Simulation summary

Pb₂Sn₂SeTe₃ (R3m) | rev-vdW-DF2 | formation energy -0.4 eV per atom
Hf₂GeTiO₈ (Cmmm) | MACE-MPA-0 (machine-learned potential) | formation energy -3.0 eV per atom
Cd5SnS4Te2 (P3m1) | r2SCAN | hole mass (harmonic mean over directions) 0.336 m_e
K₆Zn₃O (C2/m) | MACE-MPA-0 (machine-learned potential) | volume 38 Å³ per atom